First-principles data

crystal & symmetry & method & electronic dielectric constant & refr. index & birefringence & below-gap reflectance & electronic polarizability [Å³ per formula unit] \\
\hline
CdMoO2(PO4) & P21/c, no. 14 & HSE06 & 3.50 & 1.87 & 0.050 & 0.092 & 12.6 \\
LuCuS$_2$ & P3m1 & HSE06 & 6.70 & 2.59 & 0.052 & 0.196 & 12.1 \\